DFT results

Calculations on orthorhombic CuCdSCl (Pmmn) with r²SCAN+rVV10 yield a formation energy of -0.71 eV atom⁻¹.

Calculations on CdCr2Se4 spinel with r2SCAN meta-GGA yield a formation energy of -0.84 eV atom⁻¹.

With r2SCAN meta-GGA, we obtain for orthorhombic Li3CuCl4 (Pmn21) a ρ of 2.33 g/cc and an E_hull (compound itself excluded from the hull) of 17 meV per atom.

With r2SCAN meta-GGA, we obtain for the (001) surface of BeZn2Si3As6 (C2) (remark: may be polar) an E_surf of 1.05 J m-2.

With r2SCAN meta-GGA, we obtain for the (12-32) surface of Pb4HfTi3O12 (R3m) an E_surf of 0.99 J m-2.

With r²SCAN+U, we obtain for orthorhombic K2CuV2O8 (P21212) a calculated minimum direct energy gap of 0.95 eV.

Calculations on rhombohedral GaVI3 (R-3) with a learned potential, on a structure that the potential relaxed and DFT didn't yield a MLIP-relaxed volume (no DFT relaxation) of 34.42 Å³ per atom, a MLIP formation energy (MLIP-relaxed structure, no DFT relaxation) of -0.533 eV atom⁻¹ and a MLP-predicted formation energy with respect to competing phases for a structure relaxed by the MLP only, without DFT of 91 meV per atom.

Calculations on OsGa2 (I4/mmm) with r2SCAN meta-GGA yield a volume of 14.1 Å³ per atom.

Calculations on monoclinic La5NSe4 (10-1) (C2/m) with r2SCAN meta-GGA (remark: on (10−1), N next to La, H to La and N) yield a r2SCAN activation energy for dissociation of adsorbed NH3 of 0.41 eV and a r2SCAN transition-state energy for NH3 dissociation of -0.36 eV.

With r2SCAN meta-GGA, we obtain for rhombohedral Ca3YSn8P8 (R-3m) a volume of 24.6 Å³ per atom.

With r2SCAN meta-GGA, we obtain for monoclinic MgIr3O6 (12-1) (P21) an E_surf of 1.58 J m-2.

With r²SCAN+rVV10, we obtain for monoclinic CdIn35Bi35O (Pm) a formation energy of -0.04 eV atom⁻¹.

Calculations on LiYGeSe4 (Pnma) with the study of doping limits (r²SCAN+rVV10, against HSE06's band edges) yield a depth of the n-type pinning level below the bottom of the conduction band of 0.33 eV.

Calculations on monoclinic Y2Sc6Hf3S9 (Cm) with r2SCAN meta-GGA yield a bulk elastic modulus of 93 GPa.

With HSE06 hybrid DFT, we obtain for monoclinic Tl2Zn3F8 (C2/m) a calculated electronic band gap of 5.17 eV.

With RPBE, we obtain for triclinic MnNi15Cu4 (001) (P-1) a ΔE_O (RPBE) of 0.13 eV, a *CO adsorption energy ΔE from RPBE of -1.53 eV and a ΔE_O* − ΔE_CO* from RPBE of 1.66 eV.